Computed values

monoclinic HfO2 (P2_1/c, No. 14), Al incorporated on the Hf sublattice (Al_Hf); r2SCAN with HSE06 band edges; emission width at 300 K (electron capture at charge 0): 0.68 eV
C5H9ErN2O8 (C2221), (100) surface, ending in half a plane of H6C4 over 2 H, from the bulk band edges; r2SCAN+rVV10 (remark: 4f levels left out); ionization potential: 7.25 eV